Calculated properties

At the LAK + Landauer transport level, scandium at the (001) twist boundary (Σ5) of fcc copper (occupying Cu lattice sites, 3.13 solutes per nm²) (remark: the same calculation in r2SCAN missed its lab check on pure metals' clean boundaries; may not be converged) shows a ΔRA relative to the clean boundary of 0.233 fΩ m², an area-specific resistance of 0.389 fΩ m², an average electron reflection coefficient of 30.0 % and a conductance per area from the Landauer formula of 0.7716 ×10¹⁵ S/m².
According to PBEsol + Landauer transport, Mo in fcc Ir (at the Σ3 (112)[1-10] STGB) (occupying Ir lattice sites, 5.52 solutes per nm²) (remark: the same calculation in r2SCAN missed its lab check on pure metals' clean boundaries; the solute hardly binds there; the solute's site lies off the boundary plane; may not be converged) has a ΔRA relative to the clean boundary of 0.2 fΩ m², an area-specific resistance of 0.762 fΩ m², an average electron reflection coefficient of 60.6 % and a conductance per area from the Landauer formula of 0.7944 ×10¹⁵ S/m².
According to LAK + Landauer transport, Ta at the Σ3 (112)[1-10] symmetric tilt grain boundary (coherent twin) in bcc W (substituting for W, 8.13 solute atoms per nm²) (remark: the same calculation in r2SCAN missed its lab check on pure metals' clean boundaries; the solute hardly binds there; the solute's site lies off the boundary plane; may not be converged) has a ΔRA relative to the clean boundary of 0.34 fΩ m², an area-specific resistance of 1.44 fΩ m², an average electron reflection coefficient of 51.4 % and a conductance per area from the Landauer formula of 0.3558 ×10¹⁵ S/m².
At the r2SCAN + Landauer transport level, Co_Si substitutional defect at the Σ9 (221)/[1-10] symmetric tilt GB in fluorite CoSi$_{2}$ (solute coverage 2.36 atoms/nm²) (remark: this method missed its lab check on pure metals' clean boundaries; a lower, rearranged form isn't counted; what a magnetic solute adds depends strongly on the functional; the functionals differ on the solute's moment; may not be converged) shows a ΔRA relative to the clean boundary of 1.12 fΩ m², an area-specific resistance of 3.10 fΩ m², an average electron reflection coefficient of 71.6 % and a conductance per area from the Landauer formula of 0.2310 ×10¹⁵ S/m².
According to LAK + Landauer transport, the Ni-doped (11-23)[1-100] symmetric tilt grain boundary in hcp Ru (occupying Ru lattice sites, 1.21 solutes per nm²) (remark: the same calculation in r2SCAN missed its lab check on pure metals' clean boundaries; may not be converged) has a ΔRA relative to the clean boundary of -0.011 fΩ m², an area-specific resistance of 0.646 fΩ m², an average electron reflection coefficient of 53.1 % and a conductance per area from the Landauer formula of 0.8211 ×10¹⁵ S/m².
At the PBEsol + Landauer transport level, Ti substituting for Ni at the (101) twin boundary in MnP-type NiSi (0.99 solute atoms per nm²) (remark: the same calculation in r2SCAN missed its lab check on pure metals' clean boundaries; a lower structure may exist; may not be converged) shows a ΔRA relative to the clean boundary of 0.030 fΩ m², an area-specific resistance of 1.63 fΩ m², an average electron reflection coefficient of 50.8 % and a conductance per area from the Landauer formula of 0.3110 ×10¹⁵ S/m².
At the LAK + Landauer transport level, the Mo_Al defect at the Σ9 (221)[1-10] symmetric tilt GB in CsCl-type NiAl (solute coverage 1.35 atoms/nm²) (remark: the same calculation in r2SCAN missed its lab check on pure metals' clean boundaries; a lower structure may exist; may not be converged) shows a ΔRA relative to the clean boundary of 0.11 fΩ m², an area-specific resistance of 1.29 fΩ m², an average electron reflection coefficient of 57.8 % and a conductance per area from the Landauer formula of 0.4469 ×10¹⁵ S/m².
At the r2SCAN + Landauer transport level, Sn solute at the bcc Mo Σ17(530)[001] STGB (occupying Mo lattice sites, 3.46 solutes per nm²) (remark: this method missed its lab check on pure metals' clean boundaries; may not be converged) shows a ΔRA relative to the clean boundary of 0.123 fΩ m², an area-specific resistance of 0.984 fΩ m², an average electron reflection coefficient of 54.1 % and a conductance per area from the Landauer formula of 0.5503 ×10¹⁵ S/m².
According to PBEsol + Landauer transport, Mo at the Σ11 (113)[1-10] symmetric tilt grain boundary in fcc Rh (occupying Rh lattice sites, 8.35 solutes per nm²) (remark: the same calculation in r2SCAN missed its lab check on pure metals' clean boundaries; the solute hardly binds there; the solute's site lies off the boundary plane; may not be converged) has a ΔRA relative to the clean boundary of 0.288 fΩ m², an area-specific resistance of 0.489 fΩ m², an average electron reflection coefficient of 53.4 % and a conductance per area from the Landauer formula of 1.092 ×10¹⁵ S/m².
According to r2SCAN + Landauer transport, substitutional W on Al sites at the Σ3 (111)[1-10] STGB in CsCl-structured RuAl (solute coverage 6.49 atoms/nm²) (remark: this method missed its lab check on pure metals' clean boundaries; the solute hardly binds there; the solute's site lies off the boundary plane; may not be converged) has a ΔRA relative to the clean boundary of 1.3 fΩ m², an area-specific resistance of 2.80 fΩ m², an average electron reflection coefficient of 79.5 % and a conductance per area from the Landauer formula of 0.2838 ×10¹⁵ S/m².
According to PBEsol + Landauer transport, Mg substituting for Al at the Σ5 (310)[001] symmetric tilt grain boundary in θ-CuAl2 (solute coverage 2.2 atoms/nm²) (remark: the same calculation in r2SCAN missed its lab check on pure metals' clean boundaries; may include another fault beside the boundary; may not be converged) has a ΔRA relative to the clean boundary of 0.109 fΩ m², an area-specific resistance of 0.556 fΩ m², an average electron reflection coefficient of 34.7 % and a conductance per area from the Landauer formula of 0.6240 ×10¹⁵ S/m².
According to PBEsol + Landauer transport, Co substituting for Sc at the Σ3 (112)[1-10] symmetric tilt grain boundary in L12 Al3Sc (1.22 solute atoms per nm²) (remark: the same calculation in r2SCAN missed its lab check on pure metals' clean boundaries; what a magnetic solute adds depends strongly on the functional; the functionals differ on the solute's moment; may not be converged; its magnetic state is unsure) has a ΔRA relative to the clean boundary of 0.21 fΩ m², an area-specific resistance of 1.95 fΩ m², an average electron reflection coefficient of 52.4 % and a conductance per area from the Landauer formula of 0.2689 ×10¹⁵ S/m².
According to PBEsol + Landauer transport, F at the Σ3 (111)[1-10] symmetric tilt grain boundary (coherent twin) in fcc Al (substituting for Al, 1.21 solute atoms per nm²) (remark: the same calculation in r2SCAN missed its lab check on pure metals' clean boundaries; the solute hardly binds there; the solute's site lies off the boundary plane; may not be converged) has a ΔRA relative to the clean boundary of 0.056 fΩ m², an area-specific resistance of 0.188 fΩ m², an average electron reflection coefficient of 21.7 % and a conductance per area from the Landauer formula of 1.153 ×10¹⁵ S/m².